Calculated properties

Formula	Space group	Case	Method	Remark	Result
zinc blende SiGe	-	uniaxially strained by -2% along [111]	DFT-LDA	-	lowest Γ-point phonon frequency excluding acoustic modes (imaginary reported as negative) 419.0 cm-1
NaAg3Li4S4	#215	biaxially strained by +1% in the (001) plane	DFT (PBE)	-	strain energy per atom 0.764 meV/atom; mean biaxial stress (tension positive) 0.754 GPa
EuPd6Si6	#72	-	PBE+U	-	E_form -0.63 eV/atom
Ba2ZrTiO6	#123	biaxially strained by +1% in the (001) plane	MACE-MPA-0+D3(BJ) (machine-learned potential)	-	strain energy per atom 2.796 meV/atom; mean biaxial stress (tension positive) 3.125 GPa
3R-tantalum(IV) sulfide	#160	input structure: variant 1 in space group R3m	LDA (VWN)	doubtful: it includes the strain energy of another functional's geometry	total energy per atom referenced to the 2H (trigonal prismatic) polymorph 5.33 meV/atom
NaFeSn2O6	#15	ferromagnetically ordered	DFT-LDA	doubtful: it includes the strain energy of another functional's geometry	E_form -1.69 eV/atom
TaMoS3Te	#156	-	DFT (PBEsol)	-	average DOS within approximately ±0.2 eV of the Fermi level 0.527 states/eV per atom
Ag2In	Pmm2	+2.4% biaxial strain in the (100) plane	DFT (PBE)	-	maximum distance from In to its first-shell neighbors 3.617 Å; strain component in the direction normal to (100) -2.421 %